Pt cluster with 3 atoms on Ag(111), minimum-energy configuration found, non-reacted with the surface
functional: RPBE
remark: the same calculation in r2SCAN+rVV10 missed its lab check
binding energy per atom relative to isolated adatoms (positive = bound): 0.48 eV
energy cost of splitting off one atom as an isolated adatom: 0.90 eV
E/atom above the bulk metal: 1.16 eV
E_b/n relative to isolated gas-phase atoms (positive = bound): 3.67 eV

Fe_3 cluster on Si(111):H with each top-layer Si atom bonded to one H, lowest-energy configuration found, surface reaction allowed
functional: rev-vdW-DF2
remark: the same calculation in r2SCAN+rVV10 missed its lab check; it reacts with the surface, and a lower structure may well be missing
binding energy per atom relative to isolated adatoms (positive = bound): 0.35 eV
E/atom above the bulk metal: 1.89 eV
E_b/n relative to isolated gas-phase atoms (positive = bound): 3.14 eV

6-atom Ta cluster on α-SiO2(101) (cristobalite) with a surface F density of 4.9 nm⁻², minimum-energy configuration found, non-reacted with the surface
functional: rev-vdW-DF2
remark: the same calculation in r2SCAN+rVV10 missed its lab check; rests on an intact structure that is metastable against reacting with the surface
binding energy per atom relative to isolated adatoms (positive = bound): 5.13 eV
energy cost of splitting off one atom as an isolated adatom: 6.19 eV
E/atom above the bulk metal: 2.94 eV
E_b/n relative to isolated gas-phase atoms (positive = bound): 5.31 eV
energy to split into supported clusters of 4 and 2 atoms: 6.64 eV
energy to split into supported clusters of 3 and 3 atoms: 7.25 eV

4-atom Ir cluster on hydroxylated α-Al2O3(0001), with 15.3 bridging OH per nm², minimum-energy configuration found, non-reacted with the surface
functional: HSE06+D3(BJ)//r²SCAN+rVV10
remark: the same calculation in r2SCAN+rVV10 missed its lab check
binding energy per atom relative to isolated adatoms (positive = bound): 2.24 eV
E_b/n relative to isolated gas-phase atoms (positive = bound): 3.60 eV
energy to split into supported clusters of 2 and 2 atoms: 3.42 eV

Co_2/TiN(111)-Ti (clean surface, Ti-terminated), minimum-energy configuration found, non-reacted with the surface
functional: RPBE
remark: the same calculation in r2SCAN+rVV10 missed its lab check; the slab's magnetism may be an artefact; its magnetic state differs between methods
binding energy per atom relative to isolated adatoms (positive = bound): 0.04 eV
energy cost of splitting off one atom as an isolated adatom: 0.08 eV
E/atom above the bulk metal: 0.35 eV
E_b/n relative to isolated gas-phase atoms (positive = bound): 4.00 eV

3-atom W cluster on chlorinated monoclinic HfO2(-111), with 2.3 terminal Cl and 6.9 bridging Cl per nm², lowest-energy configuration found, surface reaction allowed
functional: rev-vdW-DF2
remark: the same calculation in r2SCAN+rVV10 missed its lab check; may include a change of the surface itself; it reacts with the surface, and a lower structure may well be missing
binding energy per atom relative to isolated adatoms (positive = bound): 1.35 eV

tungsten cluster (n = 4) on a bare MgO(100) substrate, minimum-energy configuration found, non-reacted with the surface
functional: r²SCAN+rVV10
remark: this method missed its lab check; the flat form isn't level
binding energy per atom relative to isolated adatoms (positive = bound): 2.97 eV
energy cost of splitting off one atom as an isolated adatom: 4.56 eV
E/atom above the bulk metal: 4.00 eV
E_b/n relative to isolated gas-phase atoms (positive = bound): 4.35 eV
energy to split into supported clusters of 2 and 2 atoms: 4.60 eV

a 2-atom Ti cluster on bare θ-TaN(0001), ending in Ta, lowest form found, unreacted with the surface
functional: r²SCAN+rVV10
remark: this method missed its lab check; the program warned about an electronic state; the slab's magnetism may be an artefact
binding energy per atom relative to isolated adatoms (positive = bound): -0.27 eV
energy cost of splitting off one atom as an isolated adatom: -0.55 eV
E/atom above the bulk metal: -0.08 eV
E_b/n relative to isolated gas-phase atoms (positive = bound): 4.96 eV

a 6-atom Mo cluster on Rh(111), lowest form found, unreacted with the surface
functional: RPBE
remark: the same calculation in r2SCAN+rVV10 missed its lab check
binding energy per atom relative to isolated adatoms (positive = bound): 0.39 eV
energy cost of splitting off one atom as an isolated adatom: 0.47 eV
E/atom above the bulk metal: 0.93 eV
E_b/n relative to isolated gas-phase atoms (positive = bound): 4.72 eV
energy to split into supported clusters of 3 and 3 atoms: 0.48 eV

In cluster with 6 atoms on W(110), minimum-energy configuration found, non-reacted with the surface
functional: PBEsol
remark: the same calculation in r2SCAN+rVV10 missed its lab check; a larger cell may hold a lower, longer shape
binding energy per atom relative to isolated adatoms (positive = bound): 0.26 eV
energy cost of splitting off one atom as an isolated adatom: 0.32 eV
E_b/n relative to isolated gas-phase atoms (positive = bound): 3.57 eV
energy to split into supported clusters of 4 and 2 atoms: 0.40 eV
energy to split into supported clusters of 3 and 3 atoms: 0.50 eV

Rh cluster with 6 atoms on Mo(110), minimum-energy configuration found, non-reacted with the surface
functional: PBEsol
remark: the same calculation in r2SCAN+rVV10 missed its lab check
binding energy per atom relative to isolated adatoms (positive = bound): 0.21 eV
energy cost of splitting off one atom as an isolated adatom: 0.26 eV
E/atom above the bulk metal: -0.32 eV
E_b/n relative to isolated gas-phase atoms (positive = bound): 7.00 eV
energy to split into supported clusters of 4 and 2 atoms: 0.48 eV
energy to split into supported clusters of 3 and 3 atoms: 0.51 eV

Al cluster with 2 atoms on Co(0001), minimum-energy configuration found, non-reacted with the surface
functional: r²SCAN+rVV10
remark: this method missed its lab check
binding energy per atom relative to isolated adatoms (positive = bound): 0.01 eV
energy cost of splitting off one atom as an isolated adatom: 0.03 eV
E/atom above the bulk metal: -0.20 eV
E_b/n relative to isolated gas-phase atoms (positive = bound): 3.93 eV

Pt_2/graphene, minimum-energy configuration found, non-reacted with the surface
functional: PBEsol
remark: the same calculation in r2SCAN+rVV10 missed its lab check
binding energy per atom relative to isolated adatoms (positive = bound): 0.65 eV
energy cost of splitting off one atom as an isolated adatom: 1.30 eV
E/atom above the bulk metal: 3.65 eV

titanium cluster (n = 3) on a bare TaC(100) substrate, minimum-energy configuration found, non-reacted with the surface
functional: RPBE
remark: the same calculation in r2SCAN+rVV10 missed its lab check
binding energy per atom relative to isolated adatoms (positive = bound): 0.63 eV
energy cost of splitting off one atom as an isolated adatom: 0.89 eV
E/atom above the bulk metal: 0.83 eV
E_b/n relative to isolated gas-phase atoms (positive = bound): 3.98 eV

cluster of 3 Ru atoms on a MoS2 monolayer, minimum-energy configuration found, non-reacted with the surface
functional: rev-vdW-DF2
remark: the same calculation in r2SCAN+rVV10 missed its lab check
binding energy per atom relative to isolated adatoms (positive = bound): 1.03 eV
E/atom above the bulk metal: 2.94 eV
E_b/n relative to isolated gas-phase atoms (positive = bound): 4.22 eV

Ag cluster with 6 atoms on Ir(111), minimum-energy configuration found, non-reacted with the surface
functional: PBEsol
remark: the same calculation in r2SCAN+rVV10 missed its lab check
binding energy per atom relative to isolated adatoms (positive = bound): 0.18 eV
energy cost of splitting off one atom as an isolated adatom: 0.28 eV
E/atom above the bulk metal: 0.04 eV
E_b/n relative to isolated gas-phase atoms (positive = bound): 3.05 eV
energy to split into supported clusters of 4 and 2 atoms: 0.45 eV
energy to split into supported clusters of 3 and 3 atoms: 0.40 eV

In cluster with 6 atoms on Ta(110), minimum-energy configuration found, non-reacted with the surface
functional: RPBE
remark: the same calculation in r2SCAN+rVV10 missed its lab check; a larger cell may hold a lower, longer shape
binding energy per atom relative to isolated adatoms (positive = bound): 0.18 eV
energy cost of splitting off one atom as an isolated adatom: 0.24 eV
E_b/n relative to isolated gas-phase atoms (positive = bound): 2.59 eV
energy to split into supported clusters of 4 and 2 atoms: 0.40 eV
energy to split into supported clusters of 3 and 3 atoms: 0.33 eV

a 6-atom Ru cluster on Cu(100), lowest form found, unreacted with the surface
functional: PBEsol
remark: the same calculation in r2SCAN+rVV10 missed its lab check
binding energy per atom relative to isolated adatoms (positive = bound): 1.64 eV
E/atom above the bulk metal: 1.61 eV
E_b/n relative to isolated gas-phase atoms (positive = bound): 6.16 eV
energy to split into supported clusters of 4 and 2 atoms: 2.25 eV
energy to split into supported clusters of 3 and 3 atoms: 3.87 eV

cluster of 4 Bi atoms on a WSe2 monolayer, minimum-energy configuration found, non-reacted with the surface
functional: HSE06+D3(BJ)//r²SCAN+rVV10
remark: the same calculation in r2SCAN+rVV10 missed its lab check
binding energy per atom relative to isolated adatoms (positive = bound): 1.86 eV
E_b/n relative to isolated gas-phase atoms (positive = bound): 2.41 eV
energy to split into supported clusters of 2 and 2 atoms: 3.22 eV

iridium cluster (n = 3) on a bare InP(110) substrate, lowest-energy configuration found, surface reaction allowed
functional: r²SCAN+rVV10
remark: this method missed its lab check; an atom lies within the surface; may include a change of the surface itself; it reacts with the surface, and a lower structure may well be missing
binding energy per atom relative to isolated adatoms (positive = bound): 1.51 eV

a 6-atom Au cluster on bare GaAs(110), lowest form found, unreacted with the surface
functional: HSE06+D3(BJ)//r²SCAN+rVV10
remark: the same calculation in r2SCAN+rVV10 missed its lab check; the flat form isn't level
binding energy per atom relative to isolated adatoms (positive = bound): 0.69 eV
E_b/n relative to isolated gas-phase atoms (positive = bound): 2.95 eV
energy to split into supported clusters of 4 and 2 atoms: 0.75 eV

5-atom Cu cluster on bare Si0.5Ge0.5(100), with buckled dimers (p(2×2)), minimum-energy configuration found, non-reacted with the surface
functional: PBEsol
remark: the same calculation in r2SCAN+rVV10 missed its lab check; an atom lies within the surface; rests on an intact structure that is metastable against reacting with the surface
binding energy per atom relative to isolated adatoms (positive = bound): 0.56 eV
energy cost of splitting off one atom as an isolated adatom: 0.69 eV
E/atom above the bulk metal: 0.60 eV
E_b/n relative to isolated gas-phase atoms (positive = bound): 3.48 eV
energy to split into supported clusters of 3 and 2 atoms: 0.69 eV

a 2-atom Mo cluster on bare ZrN(100), lowest form found, unreacted with the surface
functional: r²SCAN+rVV10
remark: this method missed its lab check
binding energy per atom relative to isolated adatoms (positive = bound): 0.80 eV
energy cost of splitting off one atom as an isolated adatom: 1.59 eV
E/atom above the bulk metal: 2.50 eV
E_b/n relative to isolated gas-phase atoms (positive = bound): 3.49 eV

3-atom Mo cluster on clean beta-phase Mo2N(001), minimum-energy configuration found, non-reacted with the surface
functional: RPBE
remark: the same calculation in r2SCAN+rVV10 missed its lab check; rests on an intact structure that is metastable against reacting with the surface
binding energy per atom relative to isolated adatoms (positive = bound): 0.68 eV
energy cost of splitting off one atom as an isolated adatom: 1.14 eV
E/atom above the bulk metal: 1.69 eV
E_b/n relative to isolated gas-phase atoms (positive = bound): 3.96 eV